First-principles data

Task: estimate the DFT (r2SCAN) result for intermetallic Ta₂Ag₃Pd (space group Pm).
Answer: D(E) averaged from about 0.4 eV below to about 0.4 eV above EF 0.494 states/eV per atom, shear modulus (VRH average) 58.39 GPa, modulus of elasticity (Hill average) 157.5 GPa, ω_max(Γ) of the simulation cell 193.4 cm^-1, Poisson's ratio νH in the Hill approximation 0.348 and isotropic aggregate VP 4.372 km/s

Task: estimate the DFT (PBEsol) result for Si₅C (space group P-6m2) (-3% [1-100] uniaxial strain).
Answer: D(E) averaged from about 0.4 eV below to about 0.4 eV above EF 0.164 states/eV per atom, ΔE vs. the undeformed cell 6.122 meV atom⁻¹ and uniaxial stress σ (positive in tension) -4.150 GPa